First-principles data

According to r²SCAN, tetragonal La2YPt4Ge3 in P-4m2 has a density of states at the Fermi energy including spin-orbit interaction of 0.67 per eV per atom. According to r²SCAN, monoclinic IrGe2 in C2/m has a density of states at the Fermi energy including spin-orbit interaction of 0.33 per eV per atom. At the r²SCAN level, rhombohedral Ca3Pt7B2 in R-3m shows a density of states at the Fermi energy including spin-orbit interaction of 0.20 per eV per atom and a SOC-corrected cohesive energy of 5.44 eV atom⁻¹. According to r²SCAN+rVV10, tetragonal CaHfSb in P4/nmm has a density of states at the Fermi energy including spin-orbit interaction of 0.29 per eV per atom. At the r²SCAN level, monoclinic Y6BiAs2P3 in C2/m shows a density of states at the Fermi energy including spin-orbit interaction of 0.11 per eV per atom. According to r²SCAN, monoclinic NiPt2Sn4 in C2/m has a density of states at the Fermi energy including spin-orbit interaction of 0.44 per eV per atom. According to r²SCAN, orthorhombic ScHf2Co in Cmcm has a density of states at the Fermi energy including spin-orbit interaction of 0.98 per eV per atom and a SOC-corrected cohesive energy of 5.26 eV atom⁻¹. According to r²SCAN, rhombohedral BaNiIr2 in R3m has a density of states at the Fermi energy including spin-orbit interaction of 0.59 per eV per atom. According to r²SCAN, rhombohedral LaThN2 in R-3m has a density of states at the Fermi energy including spin-orbit interaction of 0.33 per eV per atom. At the r²SCAN level, Ta3Zn in P4/mmm shows a density of states at the Fermi energy including spin-orbit interaction of 0.80 per eV per atom and a SOC-corrected cohesive energy of 6.01 eV atom⁻¹. According to r²SCAN, Ba2SrPt in Pnna has a density of states at the Fermi energy including spin-orbit interaction of 0.45 per eV per atom. At the r²SCAN level, monoclinic Y6BiAs3S2 in C2/m shows a density of states at the Fermi energy including spin-orbit interaction of 0.28 per eV per atom. According to r²SCAN+rVV10, monoclinic GdYC2I2 in Cm has a density of states at the Fermi energy including spin-orbit interaction of 0.27 per eV per atom. According to r²SCAN, tetragonal UIrSi3 in I4mm has a density of states at the Fermi energy including spin-orbit interaction of 0.44 per eV per atom. According to r²SCAN, trigonal Zr4CSb2N in P-3m1 has a density of states at the Fermi energy including spin-orbit interaction of 0.45 per eV per atom. According to r²SCAN, tetragonal BaNi2SbAs in I4mm has a density of states at the Fermi energy including spin-orbit interaction of 0.69 per eV per atom. At the r²SCAN level, trigonal CdAm6Si2S14 in P3 shows a density of states at the Fermi energy including spin-orbit interaction of 0.75 per eV per atom. At the r²SCAN+U level, orthorhombic Bi2NiTeO8 in Cmmm shows a density of states at the Fermi energy including spin-orbit interaction of 0.20 per eV per atom. At the r²SCAN level, YAgAu in Cmcm shows a density of states at the Fermi energy including spin-orbit interaction of 0.35 per eV per atom. At the r²SCAN level, cubic MgHfNiZn in F-43m shows a density of states at the Fermi energy including spin-orbit interaction of 0.53 per eV per atom and a SOC-corrected cohesive energy of 3.69 eV atom⁻¹. At the r²SCAN level, tetragonal La2PdPt3Sn4 in P-4m2 shows a density of states at the Fermi energy including spin-orbit interaction of 0.51 per eV per atom. According to r²SCAN, tetragonal Sr2AuZn3Ge4 in P-4m2 has a density of states at the Fermi energy including spin-orbit interaction of 0.30 per eV per atom. At the r²SCAN level, monoclinic K2IrOs3O12 in C2 shows a density of states at the Fermi energy including spin-orbit interaction of 0.39 per eV per atom and a SOC-corrected cohesive energy of 4.91 eV atom⁻¹. According to r²SCAN, monoclinic Mg2UNb3N6 in C2/m has a density of states at the Fermi energy including spin-orbit interaction of 0.10 per eV per atom. According to r²SCAN, Tl2Mn2ZrSe4 in C2/m has a density of states at the Fermi energy including spin-orbit interaction of 0.20 per eV per atom. According to r²SCAN, Rh6PtGa in C2/m has a density of states at the Fermi energy including spin-orbit interaction of 1.16 per eV per atom. According to r²SCAN, rhombohedral Sr2CaPd2Pt7 in R-3m has a density of states at the Fermi energy including spin-orbit interaction of 0.55 per eV per atom. At the r²SCAN level, monoclinic Hf4Cu2Zn5 in P2/m shows a density of states at the Fermi energy including spin-orbit interaction of 0.64 per eV per atom and a SOC-corrected cohesive energy of 3.71 eV atom⁻¹. According to r²SCAN, tetragonal MgHfCuIn in P4mm has a density of states at the Fermi energy including spin-orbit interaction of 0.58 per eV per atom. According to r²SCAN, ScAu2Al4 in Pnma has a density of states at the Fermi energy including spin-orbit interaction of 0.26 per eV per atom. At the r²SCAN level, tetragonal Mg2RhAu4 in I4/mmm shows a density of states at the Fermi energy including spin-orbit interaction of 0.35 per eV per atom. At the r²SCAN level, monoclinic HfTa4W in C2/m shows a density of states at the Fermi energy including spin-orbit interaction of 1.20 per eV per atom and a SOC-corrected cohesive energy of 7.24 eV atom⁻¹.